Computed values

gaseous SiHBrI, name: bromoiodosilyl radical by G0W0@ωB97X-D3(BJ)//ωB97X-D3(BJ) (remark: not checked against measurements) → binding energy of the occupied level numbered 7 from the HOMO, degenerate sets counted once 12.6 eV, binding energy of the occupied level numbered 8 from the HOMO, degenerate sets counted once 13.2 eV, binding energy of the occupied level numbered 9 from the HOMO, degenerate sets counted once 13.6 eV, binding energy of the occupied level numbered 10 from the HOMO, degenerate sets counted once 16.8 eV, binding energy of the occupied level numbered 11 from the HOMO, degenerate sets counted once 17.4 eV, binding energy of the occupied level numbered 12 from the HOMO, degenerate sets counted once 21.7 eV
gaseous GaMeF, name: fluoro(methyl)gallium by G0W0@ωB97X-D3(BJ)//ωB97X-D3(BJ) (remark: not checked against measurements) → binding energy of the occupied level numbered 7 from the HOMO, degenerate sets counted once 14.8 eV, binding energy of the occupied level numbered 8 from the HOMO, degenerate sets counted once 15.3 eV, binding energy of the occupied level numbered 9 from the HOMO, degenerate sets counted once 15.6 eV, binding energy of the occupied level numbered 10 from the HOMO, degenerate sets counted once 22.7 eV, binding energy of the occupied level numbered 11 from the HOMO, degenerate sets counted once 26.7 eV, binding energy of the occupied level numbered 12 from the HOMO, degenerate sets counted once 34.6 eV
gaseous RuF2(OH), name: difluoro(hydroxo)ruthenium by G0W0@ωB97X-D3(BJ)//ωB97X-D3(BJ) (remark: not checked against measurements) → binding energy of the occupied level numbered 7 from the HOMO, degenerate sets counted once 13.0 eV, binding energy of the occupied level numbered 8 from the HOMO, degenerate sets counted once 13.3 eV, binding energy of the occupied level numbered 9 from the HOMO, degenerate sets counted once 14.1 eV, binding energy of the occupied level numbered 10 from the HOMO, degenerate sets counted once 14.2 eV, binding energy of the occupied level numbered 11 from the HOMO, degenerate sets counted once 14.5 eV, binding energy of the occupied level numbered 12 from the HOMO, degenerate sets counted once 14.8 eV
gaseous Pt(C2H4)(CO)2, name: dicarbonyl(ethylene)platinum by G0W0@ωB97X-D3(BJ)//ωB97X-D3(BJ) (remark: not checked against measurements) → binding energy of the occupied level numbered 7 from the HOMO, degenerate sets counted once 15.0 eV, binding energy of the occupied level numbered 8 from the HOMO, degenerate sets counted once 16.1 eV, binding energy of the occupied level numbered 9 from the HOMO, degenerate sets counted once 16.2 eV, binding energy of the occupied level numbered 10 from the HOMO, degenerate sets counted once 16.2 eV, binding energy of the occupied level numbered 11 from the HOMO, degenerate sets counted once 16.7 eV, binding energy of the occupied level numbered 12 from the HOMO, degenerate sets counted once 19.3 eV